| Compound | Symmetry | Case | Theory | Λ_median of heat-carrying phonons [nm] | v_median of heat-carrying phonons [km s⁻¹] | Median τ_ph (heat carriers) [ps] |
|---|---|---|---|---|---|---|
| HfCaN2 | R-3m, no. 166 | 600 K | DFT (r2SCAN) | 10 | 3.5 | 3.3 |
| GaS2 | P-1 | at 600 K | r2SCAN+rVV10 | 13 | 2.5 | 5.1 |
| TiRa3S5 | I4/mcm, no. 140 | 300 K | r2SCAN+rVV10 | 16 | 1.8 | 8.1 |
| WPdSrO6 | P312, no. 149 | 600 K | DFT (r2SCAN) | 8.9 | 2.4 | 3.7 |
| Al2EuSe4 | Cccm, no. 66 | 600 K | r2SCAN+rVV10 | 8.2 | 1.9 | 4.3 |
| PdFe2O5 | C2/c, no. 15 | 600 K | r2SCAN+U | 23 | 3.4 | 5.3 |
| marcasite FeTe2 | Pnnm | at 600 K | DFT (r2SCAN) | 42 | 2.6 | 16 |
| Sn2SeS3 | Cm | at 300 K | r2SCAN+rVV10 | 56 | 2.8 | 20 |